{"compound": "Co3Cu5(11-20) slab", "space_group": "R-3m", "system": "4.9 Å slab", "method": "MACE-MPA-0 (machine-learned potential)", "specific surface energy [J m⁻²]": 1.81}